At the r²SCAN+rVV10 level, the band of the Si-O stretch of OH bonded to Si (mixed with the motion of the slab's own bonds; the higher in wavenumber of 2 such; 2 modes per cell) at the reacting site after the step O-Hf(C5H5)(OH)2* + H2O → O-Hf(OH)3* + CpH (earlier: HfCp(NMe2)3 binds at O-H and loses NMe2 as HNMe2, then H2O replaces the grafted group's NMe2 with OH, releasing HNMe2 (twice)) on α-cristobalite SiO2(101) with 4.9 single silanols per nm² (1.6 nm² cell) (remark: such values missed their lab check in r2SCAN+rVV10; the product may have lower forms) shows an intensity-weighted harmonic frequency ΣI_iω_i/ΣI_i of 967 1/cm and a harmonic wavenumber after deuteration (H → D) of 951 1/cm.